DFT results

compound  symmetry  system  theory  remark  result
PdCuBr₆  C2/m, No. 12  2D slab, 2-layer slab  rVV10  -  calculated electronic band gap 0.00 eV
MgHf3Pd12  P4/mmm  Co substituting for Pd (site 1 of 5), 1 in 24  DFT (r2SCAN)  -  spin polarization P close to the Fermi level -17.15 %; total magnetization of the cell 2.222 μB; largest single-site spin moment (m_max) 2.085 μB
W₄Cr₅  I4/mmm, No. 139  neutral O interstitial, periodic cell with 27 atoms  TM  -  density of states N(E) averaged over approximately E_F ± 0.4 eV 0.735 states/eV per atom
La₄Pd₃PtGe₄N₄  I4̄2m, No. 121  -  PBEsol+DMFT  -  largest persistent d-electron local moment in the paramagnet 0.023 μB; maximum instantaneous local moment of a d shell 0.755 μB; quasiparticle mass enhancement 1/Z 1.009
Au₂Ag₃In₂(001) slab  C2/m, No. 12  13.1 Å thick layer  r2SCAN+SOC  doubtful: it includes the strain energy of another functional's geometry  surface energy 0.77 J/m^2
BaAu₂BiSb(100) slab  P4/nmm, No. 129  9.9 Å thick layer  PET-OMAD-S (machine-learned potential)  -  surface energy 0.49 J/m^2
FePt₅(101̄0) slab  P6̄2m, No. 189  8.2 Å thick layer  DFT (LDA)  -  magnetic moment per atom 0.77 μ_B/atom
In₂Ga₂P₃As  Pm, No. 6  neutral P-site vacancy (site 6 of 6), 32-atom cell, chemical potentials of the pure elements  DFT (LDA)  doubtful: it includes the strain energy of another functional's geometry  E_f 2.49 eV
InGaAs₂  Pmc2₁, No. 26  neutral As-on-Ga antisite defect, 32-atom cell, chemical potentials of the pure elements  hybrid DFT (HSE06)  doubtful: it includes the strain energy of another functional's geometry  E_f 2.29 eV
CaW₂B₆  Immm, No. 71  B-site Cl (8-fold site), 1 out of 18  HISS  -  density of states N(E) averaged over approximately E_F ± 0.4 eV 0.198 states/eV per atom
In₃Te₄  R3̄m, No. 166  In-site Sc (site 1 of 2), doped with 8.33% scandium  DFT (LDA)  -  density of states N(E) averaged over approximately E_F ± 0.4 eV 0.303 states/eV per atom
pyrite-type GeN₂(001) slab  -  4.7 Å thick layer  revTPSS  -  calculated min. direct gap 1.910 eV
Zr6N5O  C2/m  -  TM  -  density of states N(E) averaged over approximately E_F ± 0.4 eV 0.356 states/eV per atom
Ba₃Sr₄O₇  Immm, No. 71  O-site Se (site 4 of 4), 1 out of 14  HSE12s  -  calculated largest eigenvalue gap in the neighborhood of the Fermi level 3.634 eV; calculated energy of the lowest unoccupied state relative to the highest occupied state 3.634 eV
AgCu9  C2/m  (010) surface, 7.2 Å film  optPBE-vdW  doubtful  density of states N(E) averaged over approximately E_F ± 0.2 eV 0.310 states/eV per atom
Ta₆Ir₅Ru₃Al₂  I4mm, No. 107  -  PET-OMat-S (machine-learned potential)  -  mean atomic volume 15.5 Å3/atom
BaPtBi  P6̄m2, No. 187  -  DFT (r2SCAN)  -  density of states N(E) averaged over approximately E_F ± 0.4 eV 0.641 states/eV per atom
RuCoNiAl  I4̄m2, No. 119  -  DFT (r2SCAN)  -  a-axis length 3.586 Å; c-axis length 7.678 Å
Sc5GeS5  C2/m  N substituting for S (site 2 of 3), 1 in 20  hybrid DFT (HSE06)  -  ΔE_sub 1.53 eV
Ti₅In₂Sn  I4/mmm, No. 139  -  vdW-DF3-opt1  -  density of states N(E) averaged over approximately E_F ± 0.4 eV 1.078 states/eV per atom
TiMoSe₄  Cm, No. 8  -  r2SCAN+D3(BJ)  -  mean atomic volume 20.9 Å3/atom
NbRuNiAl  I4̄m2, No. 119  Ru-site Ir, 1 out of 8  hybrid DFT (HSE06)  -  density of states N(E) averaged over approximately E_F ± 0.4 eV 0.365 states/eV per atom
HfMoSi  P6̄2m, No. 189  -  DFT (r2SCAN)  -  density of states N(E) averaged over approximately E_F ± 0.2 eV 0.976 states/eV per atom
Sn2SSe3  Cm  sheet, 1 layer  rVV10  doubtful  E_vac − E_CBM 5.47 eV
WPt₁₂Al₃  P4/mmm, No. 123  Al-site Pb (site 1 of 2), 1 out of 6  DFT (PBEsol)  -  density of states N(E) averaged over approximately E_F ± 0.4 eV 0.497 states/eV per atom
HgGa₂Se₂(010) slab  C2/m, No. 12  3.7 Å thick layer  DFT (LDA)  -  E_vac − E_VBM 5.11 eV
YNiCuSi2  I-4m2  -  r2SCAN+rVV10  -  density of states N(E) averaged over approximately E_F ± 0.4 eV 0.392 states/eV per atom
Ba₂AuAg₃Sn₄  P4̄m2, No. 115  Au-site Pd, 1 out of 4  hybrid DFT (HSE06)  -  density of states N(E) averaged over approximately E_F ± 0.4 eV 0.416 states/eV per atom
BaMgPt₂Al(100) slab  I4̄m2, No. 119  4.3 Å thick layer  r2SCAN+SOC  doubtful: it includes the strain energy of another functional's geometry  surface energy 0.89 J/m^2
Nb2AgF12  P-1  sheet, 2 layers  rVV10  -  density of states N(E) averaged over approximately E_F ± 0.2 eV 0.376 states/eV per atom
V₆Mo₅In  Immm, No. 71  -  r2SCAN+rVV10  -  mean atomic volume 14.6 Å3/atom
CrFeCo₂  I4̄m2, No. 119  -  MACE-MPA-0 (machine-learned potential)  -  bulk modulus B_0 170 GPa